formula  space group  case  method  result
BiPb₂AgNi₃  Cm, #8  -  TPSS  calculated VBM–CBM gap 0.00 eV
Ag₂Co₃Ti₂  R3m, #160  -  EAM (force field)  V/N 14.8 A^3/atom
CoTe (cobalt(II) telluride)  I4/m, #87  -  PBEsol  bulk modulus B0 107 GPa
YAgCuPb  F-43m  -  WC  electronic DOS in a window of about ±0.2 eV centered on the Fermi energy 0.327 states/eV per atom; ⟨vF⟩ 8.614 10⁵ m/s; Hill-averaged shear modulus GH 22.99 GPa; polycrystalline Young's modulus (Hill) 63.43 GPa; stiffness matrix element C11 99.32 GPa; stiffness matrix element C12 82.04 GPa
YGe₂  I4₁/amd, #141  +2% biaxial strain in the (001) plane  LDA  V/N 20.9 A^3/atom
CoIr₂Ta  Amm2, #38  -  r²SCAN  bulk modulus B0 321 GPa
FeCoNi4Zn2C2  I4/mmm  -  rMS-RPBEl  V/N 10.4 A^3/atom
HfWS2Te2  P3m1  -  rVV10  electronic DOS in a window of about ±0.2 eV centered on the Fermi energy 0.280 states/eV per atom